First-principles data

transition-state theory on ωB97M-V//r2SCAN+rVV10 predicts that Mo(C6H6)2 adsorbed on methylated a-SiO$_2$ (SiOCH model) with 2.8 Si-CH$_3$ and 1.4 OH per nm² (1.45 nm² supercell, gas pressure 10 Pa) (remark: not checked against measurements; a structure isn't fully relaxed; one patch of a glass that a learned potential made; the slab may have a lower form) has a log10 of the equilibrium site occupancy (fraction of sites) by the intact molecule at 250 °C, neglecting reactions of -5.8.